First-principles data

r2SCAN on HSE06 geometries gives a complex of a W-on-Hf substitution and a Si-on-Hf substitution in monoclinic HfO2 (charge -1, spin 1/2, about C1 symmetry, nucleus: O with 2 Hf at 2.03 to 2.09 Å and 1 W at 2.09 Å, 2.09 Å from the atom with the most spin) (remark: may be spin-contaminated; in a test radical the isotropic part was over 25% off the all-electron value) a ¹⁷O hyperfine coupling (A_xx + A_yy + A_zz)/3 of -4.07 MHz and an A_dip(¹⁷O) (A∥ = A_iso + 2A_dip) of -5.05 MHz.
PBEsol on HSE06 geometries predicts that a Be-on-In substitution in bixbyite In2O3 (No. 206) (charge 0, spin 1/2, on the In site with 6 O at a mean 2.19 Å, about C1 symmetry, nucleus: O with 3 In at 2.18 to 2.25 Å, with the most spin) (remark: a lower, rearranged state exists) has a ¹⁷O hyperfine coupling (A_xx + A_yy + A_zz)/3 of -24.0 MHz, an A_dip(¹⁷O) (A∥ = A_iso + 2A_dip) of -87.1 MHz, an e²qQ/h for ¹⁷O of -6.96 MHz and a Voronoi spin population of the atom of 0.597 electrons.
DD-PBE0 on HSE06 geometries predicts that F on O's site next to Mg on Hf's site in HfZrO4 (Pc) (polar orthorhombic phase, Hf and Zr in alternate (001) planes, charge 0, spin 1/2, on the O site with 1 Hf and 2 Zr at a mean 2.11 Å, about C1 symmetry, nucleus: O with 2 Zr at 2.05 to 2.15 Å and 1 Hf at 2.13 Å, 2.78 Å from the atom with the most spin) (remark: this charge is never the stable one) has a ¹⁷O hyperfine coupling (A_xx + A_yy + A_zz)/3 of -5.06 MHz, an A_dip(¹⁷O) (A∥ = A_iso + 2A_dip) of -4.11 MHz, an e²qQ/h for ¹⁷O of 2.14 MHz and a Voronoi spin population of the atom of 0.021 electrons.
HSE06 gives a Pb-on-Ga substitution in beta-Ga2O3 (charge 0, spin 1/2, on the Ga site with 6 O at a mean 2.00 Å, about Cs symmetry, nucleus: O with 2 Ga at 1.83 to 1.93 Å and 1 Pb at 2.20 Å, 2.2 Å from the atom with the most spin, mean of 2 alike) (remark: this charge is never the stable one) a ¹⁷O hyperfine coupling (A_xx + A_yy + A_zz)/3 of -86.4 MHz, an A_dip(¹⁷O) (A∥ = A_iso + 2A_dip) of -24.1 MHz, an e²qQ/h for ¹⁷O of 4.59 MHz, an EFG asymmetry (V_xx − V_yy)/V_zz of 0.59, a Voronoi spin population of the atom of 0.143 electrons and a site-projected net spin of s character (PAW sphere) of 0.011 electrons.
PBEsol on HSE06 geometries gives a Rh-on-Zr substitution in monoclinic O2Zr (No. 14) (charge -2, spin 1/2, about C1 symmetry, nucleus: O with 2 Zr at 1.98 to 2.00 Å and 1 Rh at 2.19 Å, 2.19 Å from the atom with the most spin) (remark: this charge is never the stable one) a ¹⁷O hyperfine coupling (A_xx + A_yy + A_zz)/3 of -51.6 MHz, an A_dip(¹⁷O) (A∥ = A_iso + 2A_dip) of -15.4 MHz, an e²qQ/h for ¹⁷O of -2.23 MHz and a Voronoi spin population of the atom of 0.099 electrons.
r2SCAN on HSE06 geometries predicts that a complex of a Li interstitial and a Hf-on-Si substitution in α-quartz O2Si (No. 154) (charge 0, spin 1/2, about C2 symmetry, nucleus: O with 1 Si at 1.59 Å, 1 Li at 1.82 Å and 1 Hf at 2.04 Å, 2.04 Å from the atom with the most spin, mean of 2 alike) (remark: this charge is never the stable one; in a test radical the isotropic part was over 25% off the all-electron value) has a ¹⁷O hyperfine coupling (A_xx + A_yy + A_zz)/3 of -31.0 MHz and an A_dip(¹⁷O) (A∥ = A_iso + 2A_dip) of -4.47 MHz.
r2SCAN on HSE06 geometries gives an Ir interstitial in corundum (Al2O3) (charge +2, spin 1/2, about Ci symmetry, nucleus: O with 4 Al at 1.85 to 1.99 Å, 4.68 Å from the atom with the most spin, mean of 2 alike) (remark: in a test radical the isotropic part was over 25% off the all-electron value) a ¹⁷O hyperfine coupling (A_xx + A_yy + A_zz)/3 of -6.09 MHz and an A_dip(¹⁷O) (A∥ = A_iso + 2A_dip) of -1.02 MHz.
PBEsol on HSE06 geometries predicts that a complex of the O vacancy and a F-on-O substitution in hexagonal La2O3 (No. 164) (charge -2, spin 3/2, on the O site with 6 La at a mean 2.73 Å and the O site with 4 La at a mean 2.39 Å, about Cs symmetry, nucleus: O with 4 La at 2.30 to 2.48 Å, 4.63 Å from the atom with the most spin) (remark: the ground state is unsure) has a ¹⁷O hyperfine coupling (A_xx + A_yy + A_zz)/3 of -0.16 MHz, an A_dip(¹⁷O) (A∥ = A_iso + 2A_dip) of 0.91 MHz, an e²qQ/h for ¹⁷O of -1.20 MHz and a Voronoi spin population of the atom of 0.111 electrons.
PBEsol on HSE06 geometries predicts that a complex of Si on the Hf site and Si on the Hf site in zircon-type HfO4Si (charge +1, spin 1/2, about C1 symmetry, nucleus: O with 1 Si at 1.70 Å and 1 Hf at 2.35 Å, with the most spin) has a ¹⁷O hyperfine coupling (A_xx + A_yy + A_zz)/3 of -17.8 MHz, an A_dip(¹⁷O) (A∥ = A_iso + 2A_dip) of -89.4 MHz, an e²qQ/h for ¹⁷O of -9.19 MHz and a Voronoi spin population of the atom of 0.614 electrons.
DD-PBE0 on HSE06 geometries gives an Ir-on-Zn substitution in B4 OZn (charge +2, spin 1/2, about Cs symmetry, nucleus: O with 4 Zn at 1.93 to 1.98 Å, 4.87 Å from the atom with the most spin, mean of 2 alike) (remark: sensitive to the k-mesh) a ¹⁷O hyperfine coupling (A_xx + A_yy + A_zz)/3 of -1.39 MHz, an A_dip(¹⁷O) (A∥ = A_iso + 2A_dip) of -0.49 MHz, an e²qQ/h for ¹⁷O of -0.46 MHz and a Voronoi spin population of the atom of 0.002 electrons.
r2SCAN on HSE06 geometries gives a Ca-on-Sn substitution in rutile O2Sn (charge 0, spin 1, about C2v symmetry, nucleus: O with 2 Sn at 2.13 to 2.14 Å and 1 Ca at 2.38 Å, with the most spin, mean of 2 alike) (remark: in a test radical the isotropic part was over 25% off the all-electron value) a ¹⁷O hyperfine coupling (A_xx + A_yy + A_zz)/3 of -46.1 MHz and an A_dip(¹⁷O) (A∥ = A_iso + 2A_dip) of -57.9 MHz.
DD-PBE0 on HSE06 geometries gives a Fe-on-Ge substitution in tetragonal GeO2 (charge 0, spin 1, about D2h symmetry, nucleus: O with 3 Ge at 1.87 to 1.91 Å, 3.45 Å from the atom with the most spin, mean of 4 alike) a ¹⁷O hyperfine coupling (A_xx + A_yy + A_zz)/3 of -1.04 MHz, an A_dip(¹⁷O) (A∥ = A_iso + 2A_dip) of -0.38 MHz, an e²qQ/h for ¹⁷O of 7.95 MHz and a Voronoi spin population of the atom of 0.001 electrons.
r2SCAN on HSE06 geometries gives Ti on Mg's site next to a vacancy of Mg in MgO (Fm-3m) (charge -2, spin 1, about C2v symmetry, nucleus: O with 6 Mg at 2.09 to 2.11 Å, 4.65 Å from the atom with the most spin, mean of 4 alike) (remark: in a test radical the isotropic part was over 25% off the all-electron value) a ¹⁷O hyperfine coupling (A_xx + A_yy + A_zz)/3 of -0.57 MHz and an A_dip(¹⁷O) (A∥ = A_iso + 2A_dip) of -0.14 MHz.
HSE06 predicts that a complex of a Zr-on-Y substitution and a Hf-on-Y substitution in cubic O3Y2 (charge +1, spin 1/2, on the Y site with 6 O at a mean 2.28 Å and the Y site with 6 O at a mean 2.28 Å, about C1 symmetry, nucleus: O with 1 Zr at 2.13 Å and 3 Y at 2.26 to 2.33 Å, 2.13 Å from the atom with the most spin) has a ¹⁷O hyperfine coupling (A_xx + A_yy + A_zz)/3 of -9.96 MHz, an A_dip(¹⁷O) (A∥ = A_iso + 2A_dip) of -5.35 MHz, an e²qQ/h for ¹⁷O of -1.42 MHz, an EFG asymmetry (V_xx − V_yy)/V_zz of 0.78, a Voronoi spin population of the atom of 0.083 electrons and a site-projected net spin of s character (PAW sphere) of 0.001 electrons.